(0001)-oriented β-Si₃N₄ with 6.0 NH₂ and 6.0 NH surface species per nm², band of the symmetric Si-N stretch of NH bonded to two Si (mixed with the symmetric Si-C stretch of CH3 bonded to Si; rock of CH3 bonded to Si; one mode per cell) at the reacting site after the step N-H* + SiMe2(NMe2)2 → N-SiMe2(NMe2)* + HNMe2, simulation cell of 1.5 nm²; rev-vdW-DF2 (remark: such values missed their lab check in r2SCAN+rVV10; the product may have lower forms; less sure, as it couples to atoms that were held); harmonic frequency ω: 687 cm⁻¹
low-cristobalite SiO₂(101) (single-silanol coverage: 4.9 nm⁻²), band of the O-H stretch of OH bonded to Si (2 modes per cell) at the reacting site after the step O-SiMe3* + WF6 → O-WF5* + SiMe3F (earlier: SiMe3(NMe2) binds at O-H and loses NMe2 as HNMe2), simulation cell of 1.6 nm²; rev-vdW-DF2 (remark: such values missed their lab check in r2SCAN+rVV10; the product may have lower forms); ω_harm (intensity-weighted mean): 3682 cm⁻¹
Si(100)-(2×1), with one H on each dimer atom, band of the skeletal bend at CH bonded to two C and Ru (mixed with the antisymmetric Ru-C stretch of CH bonded to two C and Ru; the lower in wavenumber of 2 such; one mode per cell) at the reacting site after the step Si-H* + Ru(EtCp)(dmpd) → Si-Ru(EtCp)* + Hdmpd (dmpd = 2,4-dimethylpentadienyl), 1.2 nm² cell; r2SCAN+rVV10 (remark: the product may have lower forms); harmonic frequency ω: 576 cm⁻¹; harmonic frequency with H replaced by D: 507 cm⁻¹
o-HfO₂ (#29), C(O)-Y(Hf), charge +1, at a 3-fold site of O, C1 symmetry, local vibrational mode: the only one; RPBE at r2SCAN's lattice (remark: its lab check passed, but had no case like this); harmonic frequency ω: 929 cm⁻¹